| formula | symmetry | system | functional | remark | result |
|---|---|---|---|---|---|
| PtTiNb2S8 | P3m1, no. 156 | neutral Pt on the S site (Pt(S)) (site 2 of 8), supercell size: 36 atoms, reference: pure elements | r2SCAN+D3(BJ) | - | E_form 2.37 eV |
| CaHSBr | P63mc, no. 186 | Cl dopant on a Br site (Cl(Br)), site fraction 1/18 | r2SCAN+D4 | - | substitution energy E_sub -0.34 eV |
| BaRu2Ge2 | Fddd | neutral Ru interstitial, 30-atom cell | HISS | - | electronic DOS in a window of about ±0.4 eV centered on the Fermi energy 0.258 states/eV per atom |
| Rh2CoAl4 | P4/mmm | neutral Rh-on-Co antisite, 28-atom cell, from the pure elements | AM05 | doubtful: it includes the strain energy of another functional's geometry | E_form -0.97 eV |
| RhPt4 | - | (110) slab, roughly 9 Å in thickness, a {210} face of the cubic parent, outermost platinum substituted with palladium | HLE17 | - | electronic DOS in a window of about ±0.2 eV centered on the Fermi energy 1.847 states/eV per atom |
| YCoAl5 | P4/mmm, no. 123 | Ge dopant on an Al site (Ge(Al)) (12-fold site), site fraction 1/20 | TM | doubtful: the k-mesh, or the interpolation on it, may be too coarse | electronic DOS in a window of about ±0.4 eV centered on the Fermi energy 0.340 states/eV per atom |
| ordered PuSb0.75P0.25 | Pm-3m, no. 221 | - | HSE12s | - | net magnetic moment μ 2.51 μ_B/atom |
| ordered In0.75Al0.25Sb | P-1, no. 2 | - | hybrid DFT (HSE06) | - | electronic DOS in a window of about ±0.4 eV centered on the Fermi energy 0.493 states/eV per atom |
| In2Se | - | (001) film, about 9 Å thick, with Tl for the outermost In | HSE12s | - | work function 3.21 eV |
| Ga6AlAs4Sb3 | P1, no. 1 | P dopant on an As site (P(As)) (site 2 of 4), site fraction 1/8 | DFT-LDA | doubtful: it includes the strain energy of another functional's geometry | substitution energy E_sub 0.00 eV |
| GaAl3AsPSb2 | Cm, no. 8 | - | PET-OMat-S (machine-learned potential) | - | formation energy -0.28 eV per atom |
| La7Ir3 | P63mc, no. 186 | neutral La vacancy (V(La)) (site 1 of 3), supercell size: 40 atoms, chemical potential limit: Ir-rich | OFR2 | doubtful: it includes the strain energy of another functional's geometry | E_form 1.84 eV |